{"formula": "substrate-free Hf0.5Zr0.5O2 film with a thickness of 6 cation layers, cut parallel to the (001) plane of the polar Pca21 crystal", "case": "polar axis c, Hf and Zr in alternate planes, with 1 × (Cl⁻ added on the positive face and H⁺ added on the negative face) per 26 Å² cell", "xc": "HSE06 on r²SCAN+rVV10 geometries", "remark": "not checked against measurements; sensitive to the arrangement of H", "E_vac at the face with positive polarisation charge referenced to E_vac at the face with negative polarisation charge [eV]": 0.46}
{"formula": "substrate-free HfO2 film with a thickness of 6 cation layers, cut parallel to the (001) plane of the polar Pca21 crystal", "case": "polar axis c, with 1 H2O taken up on each face and 1 × (H⁺ taken off on the positive face and H⁺ added on the negative face) per 26 Å² cell", "xc": "r²SCAN on r²SCAN+rVV10 geometries", "remark": "not checked against measurements; sensitive to the arrangement of H", "E_vac at the face with positive polarisation charge referenced to E_vac at the face with negative polarisation charge [eV]": 1.22}
{"formula": "substrate-free ZrO2 film with a thickness of 8 cation layers, cut parallel to the (101) plane of the polar Pca21 crystal", "case": "polar axis c, with 4 H2O taken up on each face and 1 × (H⁺ taken off on the positive face and H⁺ added on the negative face) per 37 Å² cell", "xc": "r²SCAN on r²SCAN+rVV10 geometries", "remark": "not checked against measurements; some molecules are loosely bound and turn easily; sensitive to the arrangement of H", "E_vac at the face with positive polarisation charge referenced to E_vac at the face with negative polarisation charge [eV]": 1.29}